Calculated properties

r²SCAN run on Ca2TiVN4 [P4mm], (101) slab finished: surface energy per unit area = 1.1 J m-2
r²SCAN run on LiInSnSe4 [I212121], (010) slab finished: surface energy per unit area = 0.4 J m-2
r²SCAN run on Nb2Fe [I4/mmm], (101) slab finished: surface energy per unit area = 2.7 J m-2
r²SCAN run on lithium sulfide [P-3m1], (0001) slab finished: surface energy per unit area = 0.2 J m-2